First-principles data

Formula, Space group, Functional, Remark, Result
AlNbPt2, P4/mmm, HSE, -, electronic density of states near the Fermi level (within about 0.2 eV) 0.491 states/eV per atom; average Fermi velocity 5.123 10⁵ m/s; modulus of rigidity (Hill average) 88.85 GPa; VRH Young's modulus 236.3 GPa; C11 331.2 GPa; C12 156.6 GPa
HfAl2, Cmmm, GGA-PBEsol, -, "electronic density of states near the Fermi level (within about 0.2 eV) 0.325 states/eV per atom; modulus of rigidity (Hill average) 82.84 GPa; VRH Young's modulus 200.0 GPa; Poisson's ratio ν_H in the Hill approximation 0.207; longitudinal sound velocity v_l (polycrystalline) 5.486 km s⁻¹; speed of sound (shear waves, polycrystal) 3.335 km s⁻¹"
ZrTiVN3, Imm2, LDA, doubtful: it includes the strain energy of another functional's geometry, ΔH_f -1.85 eV/atom
Ba4RhAsBr2, P2/m, r²SCAN, -, average electron effective mass 0.52 mₑ
Fe7Al2, P-3m1, MACE-MPA-0 (machine-learned potential), -, "C44 70.48 GPa; Poisson's ratio ν_H in the Hill approximation 0.297; longitudinal sound velocity v_l (polycrystalline) 6.434 km s⁻¹; speed of sound (shear waves, polycrystal) 3.455 km s⁻¹; θ_D from elastic constants 500.9 K"
CsGeSb, P3m1, GGA-PBEsol, -, "C44 19.69 GPa; Poisson's ratio ν_H in the Hill approximation 0.266; longitudinal sound velocity v_l (polycrystalline) 3.057 km s⁻¹; speed of sound (shear waves, polycrystal) 1.727 km s⁻¹; θ_D from elastic constants 175.6 K"
TiVN, P4/nmm, HSE, -, ΔH_f -1.33 eV/atom
CsNdS2, P6_3/mmc, PET-OMat-S (machine-learned potential), -, average volume per atom 31.6 Å^3/atom